First-principles data

* diamond cubic Si (space group Fd-3m), interstitial Ta, charge +1, spin 1, about C3v symmetry, nucleus: Si with 4 Si at 2.35 to 2.44 Å and 1 Ta at 2.75 Å, 2.75 Å from the atom with the most spin, mean of 3 alike: hybrid DFT (HSE06) (remark: the ground state is unsure; sensitive to the k-mesh) net spin on the atom (in its Voronoi cell) 0.126 electrons, net s spin on the atom (in its PAW sphere) 0.002 electrons, net p spin on the atom (in its PAW sphere) 0.042 electrons, net d spin on the atom (in its PAW sphere) 0.001 electrons
* beta-silicon nitride (space group P6$_{3}$/m, No. 176), carbon in an interstitial position, charge +3, spin 1/2, about Cs symmetry, nucleus: Si with 4 N at 1.70 to 1.87 Å, 2.35 Å from the atom with the most spin, mean of 2 alike: PBEsol on HSE06 geometries net spin on the atom (in its Voronoi cell) 0.030 electrons
* 4H-silicon carbide (space group P6$_{3}$mc, No. 186), hydrogen in an interstitial position paired with oxygen in an interstitial position, 4H polytype, charge 0, spin 1/2, about C1 symmetry, nucleus: Si with 3 C at 1.83 to 1.89 Å and 1 O at 1.87 Å, with the most spin: PBEsol on HSE06 geometries (remark: this charge is never the stable one) net spin on the atom (in its Voronoi cell) 0.162 electrons
* alpha-quartz SiO2 (space group P3221), interstitial N, charge -2, spin 1/2, about C1 symmetry, nucleus: Si with 4 O at 1.58 to 1.63 Å, 4.13 Å from the atom with the most spin: hybrid DFT (HSE06) (remark: this charge is never the stable one) net spin on the atom (in its Voronoi cell) 0.000 electrons
* monoclinic hafnium dioxide (space group P2$_{1}$/c, No. 14), titanium in an interstitial position, charge -1, spin 1/2, about C1 symmetry, nucleus: Hf with 7 O at 2.10 to 2.30 Å and 1 Ti at 2.51 Å, 2.51 Å from the atom with the most spin: DD-PBE0 on HSE06 geometries net spin on the atom (in its Voronoi cell) 0.070 electrons